DFT results

ordered CaPdAl2Si0.5Ge0.5 in #38 / PET-MAD-S 1.6 (machine-learned potential) / bulk modulus 83 GPa
KRuO3 in #14, (010) slab, d_slab = 8.2 Å / DFT-r2SCAN (remark: doubtful: two programs disagree under PBEsol) / magnetic moment 0.2 μB per atom
Sc4Ir3 in #166 / rev-vdW-DF2 / density of states within about 0.2 eV of the Fermi level 0.586 states/eV per atom
NiSb15Te12 in #8 / DFT-PBEsol / lattice constant a 14.68 Å / lattice constant b 8.497 Å / lattice constant c 14.07 Å
W3Co2Al3 in #189 / DFT-HSE06 / density of states within about 0.4 eV of the Fermi level 0.506 states/eV per atom
TiTaMo4 in #65, (100) slab, d_slab = 4.4 Å / DFT-PBEsol / density of states within about 0.2 eV of the Fermi level 1.474 states/eV per atom
ordered Mg0.8Zn0.2Rh in #123 / DFT (LDA) / density of states within about 0.4 eV of the Fermi level 0.831 states/eV per atom
AlB2-type YbB2, neutral interstitial He, simulation box of 54 atoms / DFT-r2SCAN / largest shift of a host atom 0.158 Å
Zn26FeSe27 in #216 / PBEsol+DMFT / largest lasting moment of a d shell in the paramagnet 3.837 μB / largest instantaneous moment of a d shell 3.864 μB
BaSO4 in #62, (100) slab, d_slab = 4.4 Å / DFT-HSE06 / electron affinity 1.2 eV
Nd2O2S in #164 / TASK / magnetic moment 1.2 μB per atom
Y2TiNbGe2 in #115 / DFT-r2SCAN / lattice constant a 4.042 Å / lattice constant c 7.742 Å
Ti6Co7 in R-3m / DFT-r2SCAN (remark: doubtful) / formation energy -0.2 eV per atom
La3AuGa3Ge2 in #189 / DFT-PBEsol / elastic constant C33 145.6 GPa / elastic constant C44 58.15 GPa / Poisson's ratio (Hill average) 0.345
InGaZnO4 in R3m, Cd substituting for In, 1 in 4 / DFT-PBEsol / net spin moment of the cell 0.992 μB / largest spin moment on one atom 0.134 μB
NbNiSi2 in #129, (100) slab, d_slab = 3.5 Å / TM (remark: doubtful: it includes the strain energy of another functional's geometry) / surface energy 2.6 J/m²